First-principles data

| Formula | Symmetry | Theory | Remark | Result |
|---|---|---|---|---|
| USbN | P4/nmm | r2SCAN | - | ΔHf -1.18 eV per atom |
| BiSc3Sb2 | Immm, orthorhombic | r²SCAN+rVV10 | - | interband imaginary permittivity ε″ at 0.5 eV 5.3; interband imaginary permittivity ε″ at 0.75 eV 5.1; interband imaginary permittivity ε″ at 1 eV 14; interband imaginary permittivity ε″ at 1.25 eV 17; interband imaginary permittivity ε″ at 1.5 eV 18; interband imaginary permittivity ε″ at 2 eV 16 |
| AgSb | Cmcm | r²SCAN+rVV10 | metallic, and in good metals electrons carry most of the heat | B/G 3.44; speed of sound (longitudinal) 3.44 km/s; S-wave velocity VS 1.58 km/s; vm 1.78 km/s; characteristic Debye temperature Θ 188 K; minimum phonon thermal conductivity 0.46 W m⁻¹ K⁻¹ |
| C24H22CuN4O10S2 | P-1 | r²SCAN+rVV10 shifted to the HSE06 gap | - | n (λ = 589 nm, E at 44° to b) 1.54; n(589 nm) at 44° from c 1.89; n (λ = 589 nm, E at 51° to a) 2.01 |
| SnCdCu2SeS3 | Cm, monoclinic | r2SCAN | - | stiffness coefficient c44 32.9 GPa; stiffness coefficient c55 33.3 GPa; stiffness coefficient c66 14.3 GPa; stiffness coefficient c15 -0.4 GPa; stiffness coefficient c25 0.5 GPa; stiffness coefficient c35 0.2 GPa |
| Cu9Mn3Pr2As7 | P-6, hexagonal | r2SCAN | - | reflectivity (450 nm) 49 %; reflectivity (550 nm) 52 %; reflectivity (633 nm) 53 %; reflectivity (650 nm) 53 % |
| Sr2PbTe3 | Immm | r²SCAN + SOC | - | r2SCAN band gap with spin-orbit coupling 1.56 eV |
| SrLi2Br4 | C2/m, monoclinic | r²SCAN+rVV10 | - | density of states effective mass for electrons 0.38 m₀; Nc at 300 K 5.8e+18 per cm³; energy separation between the two lowest conduction bands 0.80 eV; hole effective mass mp* 2.2 m₀; density of states effective mass of holes 2.4 m₀; hole effective density of states (Nv) at 300 K 9.3e+19 per cm³ |
| ZnBeSi2As4 | I-4, tetragonal | r2SCAN | - | DOS-weighted average of E − E_VBM over occupied As 4p states -3.15 eV |
| MnBa3Sb2O9 | C2/c, monoclinic | r²SCAN+U | - | ∂Eg/∂p -27.6 meV/GPa; theoretical band gap volume deformation potential 3.01 eV; theoretical volume deformation potential of the minimum direct band gap 3.01 eV; logarithmic volume derivative of the magnetic moment 0.06; modulus of hydrostatic compression 109 GPa |
| Sr2Ir4Ga3Ge | P-4m2 | r2SCAN | - | partial DOS of Sr 4d states at EF per eV and Sr atom 0.29; partial DOS of Ir 5d states at EF per eV and Ir atom 0.45; partial DOS of Ga 4s states at EF per eV and Ga atom 0.063; partial DOS of Ga 4p states at EF per eV and Ga atom 0.36; partial DOS of Ge 4s states at EF per eV and Ge atom 0.048; partial DOS of Ge 4p states at EF per eV and Ge atom 0.40 |
| Ti2MnCo | P4/mmm | r2SCAN | - | interband imaginary permittivity ε″ at 3 eV 25; interband imaginary permittivity ε″ at 5 eV 11 |